First-principles data

| Compound | Symmetry | System | Method | Remark | Surface formation energy [J/m²] |
|---|---|---|---|---|---|
| MnPd15Sn4 | P4/mmm, #123 | (111) surface | DFT-r2SCAN | - | 1.51 |
| MgPd4Au4 | I4/mmm, #139 | (110) surface | DFT-r2SCAN | - | 1.24 |
| SrCa2MgSi2O8 | P-3 | (0001) surface | DFT-r2SCAN | - | 1.35 |
| FeSbO3 | Pnma | (201) surface | r2SCAN+U | perhaps lowered by a distortion | 0.26 |